Calculated properties

| compound | system | method | remark | initial-state Zn 1s core-level binding energy shift relative to the Zn average in the defect-free film [eV] | initial-state Zn 1s core-level shift (CLS) from the same atom's binding energy in the pristine structure [eV] |
|---|---|---|---|---|---|
| amorphous Ga-Zn oxide (Ga:Zn = 1:5) | Zn atom (bonded to 4 O; 3.06 Å from the defect) at interstitial H (charge +1; as a hydroxyl; nearest metals Zn at 2.3 Å, Zn at 2.3 Å, Zn at 2.5 Å, Zn at 2.6 Å and Zn at 2.6 Å) | DFT-r2SCAN | not checked against measurements; a learned potential made the glass; without the cell's charged background, about 0.2 eV higher per unit of positive charge; with the core hole its sign may differ | 0.38 | 0.07 |
| a-InGaZnO (In:Ga:Zn = 1:1:2) | Zn atom (bonded to 4 O; 3.21 Å from the defect) at an O vacancy holding one H (charge -1; as H on metal; the missing O was bonded to 1 In, 1 Ga and 1 Zn; nearest metals Ga at 1.7 Å, In at 2.2 Å, Zn at 2.4 Å, Zn at 3.1 Å and Zn at 3.2 Å) | DFT-r2SCAN | not checked against measurements; a learned potential made the glass; it may ionize in a larger cell; metals trap two of the electrons, and in HSE06 such forms are almost never as stable as charge +1; without the cell's charged background, about 0.2 eV higher per unit of positive charge; with the core hole its sign may differ | -0.44 | -0.07 |
| a-InGaZnO (In:Ga:Zn = 1:3:6) | Zn atom (bonded to 3 O; 3.82 Å from the defect) at an O vacancy (charge +2; the missing O was bonded to 1 In, 1 Ga and 2 Zn; nearest metals Ga at 2.2 Å, Zn at 2.2 Å, Zn at 2.3 Å, In at 2.5 Å and Zn at 2.9 Å) | DFT-r2SCAN | not checked against measurements; a learned potential made the glass; without the cell's charged background, about 0.2 eV higher per unit of positive charge; with the core hole its sign may differ | 0.26 | -0.03 |
| amorphous In-Zn mixed oxide with a molar In-to-Zn ratio of 1:5 | Zn atom (bonded to 4 O; to 5 O without the defect; 2.38 Å from the defect) at an O vacancy holding one H (charge +1; as H on metal; the missing O was bonded to 1 In and 3 Zn; nearest metals Zn at 2.1 Å, Zn at 2.2 Å, Zn at 2.4 Å, In at 2.4 Å and Zn at 3.1 Å) | DFT-r2SCAN | not checked against measurements; a learned potential made the glass; without the cell's charged background, about 0.2 eV higher per unit of positive charge; with the core hole its sign may differ | 0.73 | 0.41 |